Computed values

ωB97M-V//ωB97X-D3(BJ) run on the gas-phase silylation SnCl2 + SiHCl3 → Sn(SiCl3)Cl + HCl finished: Eckart tunnelling correction κ for the highest-energy TS at 100 °C = 1.6, Eckart tunnelling correction κ for the highest-energy TS at 200 °C = 1.4, Eckart tunnelling correction κ for the highest-energy TS at 300 °C = 1.2, Eckart tunnelling correction κ for the highest-energy TS at 400 °C = 1.2
ωB97M-V//ωB97X-D3(BJ) run on Hf(OH)₂Cl₂ + H₂O → Hf(OH)₃Cl + HCl (gas-phase protonolysis) finished: Eckart tunnelling correction κ for the highest-energy TS at 100 °C = 1, Eckart tunnelling correction κ for the highest-energy TS at 200 °C = 1, Eckart tunnelling correction κ for the highest-energy TS at 300 °C = 1, Eckart tunnelling correction κ for the highest-energy TS at 400 °C = 1